m-hafnium(IV) oxide, substitutional Ag on the Hf site, net spin 0 μB at charge -1 and 1 μB at charge -2 by DFT-r2SCAN (remark: such values missed their lab check) -> photoluminescence linewidth at 0 K for recombination of a conduction-band electron with the defect in charge state -1 0.50 eV